[r2SCAN+rVV10] InSiS₃ in R-3, No. 148: binding energy of a hydrogen-like donor = 35.4 meV, orbital radius of a hydrogen-like donor = 19.7 Å, static permittivity that screens a point charge = 10.5
[DFT (r2SCAN)] Ca5Ga2As6 in Pbam: binding energy of a hydrogen-like donor = 15.2 meV, orbital radius of a hydrogen-like donor = 26.0 Å, static permittivity that screens a point charge = 17.9